Simulation summary

Q: What does RPBE//r2SCAN+rVV10 give for the reaction BCl3 → BCl2* + Cl* (dissociative adsorption) on pristine α-quartz SiO2(0001) reconstructed to close the surface with siloxane bridges (1.44 nm² cell) (remark: r2SCAN+rVV10 missed its lab check on barriers; another bond may react more easily; may be largely strain)?
A: The reverse barrier is 0.30 eV.

Task: estimate the HSE06 at r2SCAN's lattice result for a Sr–H defect pair (Sr_Hf–H_i) in o-HfO2 (space group Pca2_1) (charge -1, C1 symmetry) (remark: the structure may be metastable in r2SCAN).
Answer: bond length H-O (at the defect) 0.967 Å and distance H···O (to the nearest acceptor that the defect's H faces) 2.091 Å